First-principles data

We ran r2SCAN meta-GGA on LiAlSi2O6 in C2/c and found that its formation energy is -3.03 eV per atom. When it is measured, the formation enthalpy is -3.1647 eV/atom (α-spodumene, 298.15 K).
We ran r2SCAN meta-GGA on Ga$_{2}$SrTe$_{4}$ in No. 97 and found that its formation energy is -0.88 eV per atom.
When HfB2O5 in P21/c is calculated with r2SCAN meta-GGA, the formation energy is -3.04 eV per atom.
When Ca$_{6}$Ge$_{2}$O in No. 14 is calculated with r2SCAN meta-GGA, the formation energy is -1.14 eV per atom.
We ran HSE06 hybrid DFT on V$_{3}$NaO$_{7}$ in No. 62 and found that its formation energy is -2.50 eV per atom.
We ran r2SCAN meta-GGA on W$_{2}$B$_{3}$ in No. 44 and found that its formation energy is -0.30 eV per atom.
When Pb6SnO8 in F-43m is calculated with r2SCAN meta-GGA, the formation energy is -1.30 eV per atom.
When PbAgEr in No. 189 is calculated with r2SCAN meta-GGA, the formation energy is -0.46 eV per atom.
When Ga$_{2}$Sr$_{3}$N$_{4}$ in No. 15 is calculated with HSE06 hybrid DFT, the formation energy is -0.61 eV per atom.
When Y$_{2}$CaGe$_{4}$O$_{12}$ in No. 67 is calculated with r2SCAN meta-GGA, the formation energy is -2.60 eV per atom.
We ran r2SCAN meta-GGA on Al$_{8}$MgLi$_{3}$ in No. 156 and found that its formation energy is -0.04 eV per atom.
We ran r2SCAN meta-GGA on Ba2CuO2I in P21/m and found that its formation energy is -2.15 eV per atom.